Simulation summary

La3As4 [Fdd2] by r2SCAN+rVV10 => magnetic moment per atom 0.00 μB per atom
K<sub>2</sub>Nb<sub>4</sub>O<sub>11</sub> [P-1] by DFT-r2SCAN => magnetic moment per atom 0.00 μB per atom
ScHf3N5 [P-1] by DFT-r2SCAN => magnetic moment per atom 0.00 μB per atom
Ag<sub>2</sub>IrWO<sub>6</sub> [Cmmm] by DFT-r2SCAN => magnetic moment per atom 0.00 μB per atom
Al<sub>2</sub>TiS<sub>4</sub> [C2] by r2SCAN+rVV10 => magnetic moment per atom 0.00 μB per atom
Ba<sub>4</sub>CaGe [P2<sub>1</sub>/m] by DFT-r2SCAN => magnetic moment per atom 0.00 μB per atom
Ba2NiAlN3 [C2/m] by DFT-r2SCAN => magnetic moment per atom 0.00 μB per atom
Y<sub>4</sub>MnFe<sub>2</sub>AlO<sub>12</sub> [P2<sub>1</sub>/c] by DFT-r2SCAN (remark: the magnetic order is undecided) => magnetic moment per atom 0.20 μB per atom
CuB2O4 [Pbam] by r2SCAN+U+rVV10 => magnetic moment per atom 0.00 μB per atom
YGeN<sub>2</sub> [Pmm2] by DFT-r2SCAN => magnetic moment per atom 0.00 μB per atom
Cs<sub>2</sub>Ni<sub>2</sub>Mo<sub>3</sub>O<sub>12</sub> [P2<sub>1</sub>3] by r2SCAN+U (remark: the magnetic order is undecided) => magnetic moment per atom 0.00 μB per atom
CaZrSe3 [R-3] by DFT-r2SCAN => magnetic moment per atom 0.00 μB per atom
β-SrCN2 [R-3m] by DFT-r2SCAN => magnetic moment per atom 0.00 μB per atom
ReSeS [P-1] by r2SCAN+rVV10 => magnetic moment per atom 0.00 μB per atom
CrAl<sub>4</sub>C<sub>4</sub> [P6<sub>3</sub>/mmc] by DFT-r2SCAN (remark: the magnetic order is undecided) => magnetic moment per atom 0.19 μB per atom
HfNbCu<sub>2</sub> [C2] by DFT-r2SCAN => magnetic moment per atom 0.00 μB per atom